Simulation summary

rev-vdW-DF2 gives the decomposition of surface-bound CCHO to surface-bound CCO and hydrogen adatom on Ru(10-11) (remark: this method missed its lab check) an intrinsic activation energy of the surface step, from the adsorbed reactant of 0.63 eV. rev-vdW-DF2 predicts that the surface reaction CH3CH2OH_ads → CH3CH2O_ads + H_ads on Mo(110) with 5.3 × 10¹⁴ cm⁻² of preadsorbed Br (cell cross-section 1.12 nm^2) (remark: this method missed its lab check on clean surfaces' barriers; the layer rearranges into a higher form than its reference, and a lower one may exist) has an intrinsic activation energy of the surface step, from the adsorbed reactant of 0.50 eV, a reverse activation energy relative to the separately adsorbed products of 1.71 eV and a coverage-induced shift of the transition-state energy from its clean-surface value, both relative to the gas phase of 0.43 eV.